Simulation summary

r2SCAN+rVV10 run on a-SiO2 with a surface fluorine concentration of 4.1 at./nm², etch step (*O)SiF3 + HF(g) + H2O(g) → *OH + H2O(g) + SiF4(g) (HF breaking the last Si-O back bond, with H2O as the proton's relay; once the site has reacted with 1 HF), Si site, reactant r(Si-F) = 1.56, 1.57, 1.57 Å and r(Si-O) = 1.61 Å, rupture of the 1.61 Å bond, A_cell = 1.45 nm² (remark: one edge is a state of the slab's back; one patch of a glass that a learned potential made; one site of one small amorphous model; the surface is metastable, as it has a lower form) finished: vacuum-referenced highest occupied eigenvalue of the slab prior to the step = -8.87 eV, position of the slab's lowest empty level prior to reaction, with the vacuum level set to zero = -2.41 eV, highest occupied energy level of the slab relative to vacuum after the reaction step and removal of any gaseous product = -8.32 eV, bottom of the slab's unoccupied states relative to vacuum at the end of the step, with any evolved gas removed = -1.90 eV
r2SCAN+rVV10 run on β-Si3N4(0001) surface with 6.0 NH2/nm² and 6.0 NH/nm², reaction N-SiH3* + N2H4 → N-SiH2(NHNH2)* + H2 (co-reactant's ligand exchange; following N-H* + SiH3(NiPr2) → N-SiH3* + HNiPr2; the grafted Si is bonded to one NH of the surface), cell area 1.50 nm² finished: position of the slab's highest filled level on the vacuum scale prior to the reaction step = -4.54 eV, slab ε_LUMO referenced to the vacuum level (before reaction) = -0.64 eV, highest occupied level of the slab relative to the vacuum level after the reaction and removal of any gaseous product = -4.59 eV, position of the reacted slab's lowest empty electronic state relative to E_vac after release of any product gas = -0.66 eV